Compound	Space group	Case	Method	Calculated max. energy gap near EF [eV]	Calculated gap between the highest occupied and lowest unoccupied levels [eV]	Total spin moment per cell [μB]	Maximum local spin moment [μB]
Ta2ScYO8	P2	Sc-site Zr, on 1 of 4 sublattice sites	HSE	5.522	0.000	1	0.075